First-principles data

| formula | case | method | remark | ¹¹⁵In quadrupole coupling C_Q (eQV_zz/h) [MHz] |
|---|---|---|---|---|
| amorphous InGaZnO4 | In atom (bonded to 5 O at 2.06 to 2.34 Å), defect-free, quenched sample 5 | LAK on r2SCAN geometries | such values missed their lab check, which had only other elements; a learned potential made the glass | 193 |